r2SCAN meta-GGA gives intermetallic CeIr5 (P6/mmm) a 11 component of the elastic stiffness tensor in Voigt notation of 361 GPa, a 12 component of the elastic stiffness tensor in Voigt notation of 194 GPa, a 13 component of the elastic stiffness tensor in Voigt notation of 168 GPa, a 33 component of the elastic stiffness tensor in Voigt notation of 516 GPa and a 44 component of the elastic stiffness tensor in Voigt notation of 112 GPa.
r2SCAN meta-GGA predicts that intermetallic NiCu2Zn (Pmm2) has a 44 component of the elastic stiffness tensor in Voigt notation of 99.4 GPa, a 55 component of the elastic stiffness tensor in Voigt notation of 36.9 GPa and a 66 component of the elastic stiffness tensor in Voigt notation of 103 GPa.